## pyrochlore Lu2Ru2O7, point defect Na_i
r²SCAN results
remark: may include the filling of a band
binding energy for single-Na insertion: -0.84 eV
single-Na insertion potential: -0.84 V

## orthorhombic Gd2TiO5 [Pnma, #62], point defect Na_i
r²SCAN results
remark: may include the filling of a band
binding energy for single-Na insertion: -0.89 eV
single-Na insertion potential: -0.89 V